{"formula": "Al substituting for Co at the Σ3 (112)[1-10] symmetric tilt grain boundary in fluorite CoSi2", "case": "0.96 solute atoms per nm²", "xc": "r2SCAN", "remark": "not checked against measurements", "segregation energy at the most favorable site relative to the corresponding bulk CoSi2 site, negative if segregating [eV]": -0.59}